Formula & Space group & Theory & Polycrystalline transverse sound velocity [km s⁻¹] & θ$_{D}$ from the mean sound velocity [K] \\
\hline
Al3BP3As & Pmm2 & GGA-PBEsol & 4.291 & 536.9 \\
STeTlY & C2/m & PET-OMAD-S (machine-learned potential) & 1.853 & 200.8 \\
BaAg2HfS4 & I222 & GGA-PBEsol & 1.519 & 176.4 \\
Bi$_{4}$Gd$_{3}$LaY$_{4}$ & C2/m & SevenNet-0 (machine-learned potential) & 1.490 & 159.6 \\
ordered MgInI$_{1.5}$Br$_{0.5}$Cl & Fmmm & GGA-PBEsol & 1.879 & 199.1 \\
Al$_{6}$Cu$_{3}$HfSc$_{2}$ & C2/m & PET-MAD-S 1.6 (machine-learned potential) & 3.495 & 457.7 \\
Ca$_{6}$S$_{2}$Se$_{3}$Te & C2/m & GGA-PBEsol & 3.067 & 344.6 \\
Zr2VIn3 & R-3m & GGA-PBEsol & 2.923 & 354.8 \\
Fe$_{3}$Mn$_{4}$Ni & P4/mmm & GGA-PBEsol & 3.260 & 490.0 \\
Co4MnNi3B4 & Amm2 & SevenNet-0 (machine-learned potential) & 3.273 & 528.5 \\
Mg4TeS3 & P-43m & PET-MAD-S 1.6 (machine-learned potential) & 2.726 & 310.6 \\
Al4AsSb3 & P-4m2 & GGA-PBEsol & 2.728 & 299.1 \\
MoNbPt$_{6}$Zn$_{4}$ & I4/mmm & PET-MAD-S 1.6 (machine-learned potential) & 2.215 & 301.2 \\
Cu$_{4}$Sc$_{3}$Ti & P4/mmm & GGA-PBEsol & 2.761 & 366.4 \\
ordered Mg$_{0.2}$Cd$_{0.8}$Se$_{0.8}$S$_{0.2}$ & P1 & PET-OMAD-S+D3(BJ) (machine-learned potential) & 1.598 & 181.3 \\
ordered Ba$_{0.5}$Sr$_{0.5}$LaAu$_{4}$ & Immm & PET-OMat-S (machine-learned potential) & 1.083 & 122.2 \\